Calculated properties

We ran r²SCAN+rVV10 on a top Al atom (originally bonded to 5 F) carrying 3 Me2amd (the surface has 3 F fewer; Me2amd = N,N'-dimethylacetamidinate) on amorphous AlF3 (1.39 nm^2 surface supercell) (remark: a state may be metastable; one site of one small amorphous model) and found that its atomic charge of Al from Bader analysis is 2.55 e, its total Bader charge of the ligands is -2.32 e, its Δz of the Al atom (positive outward) is 1.48 angstrom, its minimum Al-surface bond length is 1.81 angstrom and its remaining back-bond count of the Al atom to the surface is 1.

When a top Al atom (originally bonded to 3 O) carrying 1 dmae (the surface has 1 H on its O atoms; dmae = 2-dimethylaminoethoxide) on bare α-Al2O3(0001) (1.37 nm² cell) is calculated with r²SCAN+rVV10, the atomic charge of Al from Bader analysis is 2.58 e, the total Bader charge of the ligands is -0.85 e, the Δz of the Al atom (positive outward) is 0.57 angstrom, the minimum Al-surface bond length is 1.72 angstrom and the remaining back-bond count of the Al atom to the surface is 3.